When an O atom (bonded to 2 In and 1 Ga; 3.19 Å from the defect) at interstitial H (charge -1; as H on metal; nearest metals In at 1.7 Å, In at 3.0 Å, Ga at 3.2 Å, In at 3.3 Å and Zn at 3.6 Å) in amorphous InGaZnO4 with a low mass density of 4.75 g cm⁻³ is calculated with LAK on r²SCAN geometries (remark: such values missed their lab check; a learned potential made the glass; usually not the lowest form at this charge), the quadrupole coupling C_Q of ¹⁷O is 5.73 MHz.